DFT (r2SCAN) gives the (013) surface of ZrPtSi (Pnma) a surface energy of 2.13 J/m². DFT (r2SCAN) predicts that the (111̄) surface of Sc₄Ca₃O₉ (C2/m) has a surface energy of 1.45 J/m². DFT (r2SCAN) predicts that the (112̄0) surface of AlNiNd (P6̄2m) (spin polarisation off) has a surface energy of 1.28 J/m². DFT (r2SCAN) predicts that the (001) surface of Li4CuGa2SbS8 (P-42m) (remark: may be polar) has a surface energy of 1.23 J/m². r2SCAN+rVV10 predicts that the (102) surface of AgSrSF (P4/nmm) has a surface energy of 0.72 J/m². DFT (r2SCAN) gives the (114) surface of Mg₃B₂N₄ (C222) (remark: may be polar) a surface energy of 0.86 J/m². r2SCAN+rVV10 predicts that the (0001) surface of Sc₆Cs₂S₉ (P6̄2m) has a surface energy of 0.34 J/m². DFT (r2SCAN) predicts that the (101̄1) surface of wadeite-type TiK₂Si₃O₉ has a surface energy of 0.97 J/m². DFT (r2SCAN) predicts that the (112̄3) surface of Ir₃ReY₂ (R3̄m) has a surface energy of 2.15 J/m². DFT (r2SCAN) predicts that the (010) surface of Cs2Na3WAs3Se (P21/c) has a surface energy of 0.21 J/m². r2SCAN+rVV10 predicts that the (001) surface of TaS (I4₁md) has a surface energy of 1.37 J/m². r2SCAN+U+rVV10 predicts that the (100) surface of β′-MoO₃ (P2₁/c) has a surface energy of 0.53 J/m². DFT (r2SCAN) predicts that the (202̄1) surface of C14 Al₂Hf has a surface energy of 1.76 J/m². DFT (r2SCAN) gives the (112̄6) surface of ordered Hf₀.₇₅Zr₂.₂₅O (R32) a surface energy of 1.84 J/m². DFT (r2SCAN) predicts that the (101̄1) surface of AlB2-type HfB₂ (P6/mmm) has a surface energy of 3.05 J/m². DFT (r2SCAN) predicts that the (101̄1) surface of AlCr₂C MAX phase (P6₃/mmc) has a surface energy of 2.11 J/m². DFT (r2SCAN) predicts that the (112̄2) surface of W₃TaHf₂ (P3̄m1) has a surface energy of 2.63 J/m². r2SCAN+rVV10 gives the (100) surface of MnTe (F-43m) a surface energy of 0.51 J/m². r2SCAN+rVV10 predicts that the (0001) surface of Mo₂Al₃Bi₃Se₁₃ (P312) has a surface energy of 0.12 J/m². r2SCAN+rVV10 predicts that the (100) surface of TaLi₃Te₄ (P4̄3m) (remark: may be polar) has a surface energy of 0.39 J/m². r2SCAN+rVV10 gives the (101̄1) surface of SiTe₂ (R3) (remark: perhaps lowered by a distortion) a surface energy of 0.41 J/m². DFT (r2SCAN) predicts that the (100) surface of Zn₂MgRb₂Si₂H₁₀ (P1̄) has a surface energy of 0.11 J/m². DFT (r2SCAN) predicts that the (112̄) surface of AlVO₅P (C2/c) has a surface energy of 1.28 J/m². DFT (r2SCAN) predicts that the (110) surface of Pd₂ScSb (Fm3̄m) has a surface energy of 0.99 J/m².